First-principles data

4H-SiC in P6_3mc, +0.5% (0001) biaxial strain; DFT (PBE); strain perpendicular to the (0001) plane: -0.093 %
Cs2YAsSe in P-6m2, +2% (0001) biaxial strain; DFT-LDA; strain perpendicular to the (0001) plane: -1.279 %